DFT results

LDA gives monoclinic Ga3In5S3Se5 (No. 6) (remark: doubtful: it includes the strain energy of another functional's geometry) a formation energy from the elements of -0.53 eV atom⁻¹.

PBE predicts that HgZnTe2 (P-4m2) has a formation energy from the elements of -0.30 eV atom⁻¹.

PBEsol predicts that tetragonal scandium niobate (ScNbO4) (No. 115) has a formation energy from the elements of -3.08 eV atom⁻¹.

PBE predicts that orthorhombic CdLa2Pb (No. 38) has a formation energy from the elements of -0.44 eV atom⁻¹.